Simulation summary

formula, space group, case, theory, Bader charge of Mn in the lowest-energy configuration [e], local magnetic moment on Mn in the most stable configuration [μ_B], relaxation volume in the lowest-energy state [Å³], nearest manganese-oxygen separation in the lowest-energy state [Å]
IrO2, P42/mnm, "Mn migration by the vacancy mechanism, on Ir's site, paired with a vacancy of Ir", r2SCAN, 1.97, 2.65, -7.6, 1.79